{"compound": "In₂AsP", "space_group": "P4̄m2", "system": "hydrogen at an interstitial site (Hᵢ)", "method": "r²SCAN+rVV10", "volume that one added H atom takes up [Å³]": 10.7, "change of the cell's net moment with one H atom added [μB]": 0.93}
{"compound": "gadolinium disilicate", "space_group": "P2₁/c", "system": "hydrogen at an interstitial site (Hᵢ)", "method": "r²SCAN", "volume that one added H atom takes up [Å³]": 5.4, "change of the cell's net moment with one H atom added [μB]": 0.11}
{"compound": "diruthenium trisilicide", "space_group": "Pbcn", "system": "hydrogen at an interstitial site (Hᵢ)", "method": "r²SCAN", "volume that one added H atom takes up [Å³]": 1.8, "change of the cell's net moment with one H atom added [μB]": 0.00}
{"compound": "Hg₃BeTe₄ (mercury beryllium telluride)", "space_group": "P4̄3m", "system": "hydrogen at an interstitial site (Hᵢ)", "method": "r²SCAN+rVV10", "volume that one added H atom takes up [Å³]": 23.0, "change of the cell's net moment with one H atom added [μB]": 0.00}